First-principles data

crystal, space group, theory, result
orthorhombic Sr4N2Se, Cmcm, DFT (r2SCAN), hole mass (along a) 0.70 m_e; hole mass (along b) 2.4 m_e; hole mass (along c) 3.6 m_e
KPaGeO5, C2/c, DFT (r2SCAN), hole mass (at 3° from c) 1.1 m_e; hole mass (at 3° from the normal to the bc plane) 12 m_e; hole mass (along b) 22 m_e
CdAl4S7, Pmn21, r2SCAN+rVV10, hole mass (along c) 3.4 m_e; hole mass (along a) 3.5 m_e; hole mass (along b) 17 m_e
tetragonal AcCdCr2O8, I-4m2, r2SCAN+U, hole mass (in the ab plane) 13 m_e; hole mass (along c) 11 m_e
monoclinic Na2UO2Se2, C2/m, DFT (r2SCAN), hole mass (at 12° from c) 1.4 m_e; hole mass (along b) 2.3 m_e; hole mass (at 12° from the normal to the bc plane) 5.6 m_e
monoclinic BaMoO3, Cm, r2SCAN+U, hole mass (at 13° from the normal to the ab plane) 0.68 m_e; hole mass (along b) 5.1 m_e
KBiMgS3, P21/m, r2SCAN+rVV10, hole mass (along b) 0.83 m_e; hole mass (at 2° from [101]) 3.4 m_e; hole mass (along [10−1]) 16 m_e
La5CuTi2O7S5, Pnma, DFT (r2SCAN), hole mass (along b) 1.3 m_e; hole mass (along a) 16 m_e; hole mass (along c) 18 m_e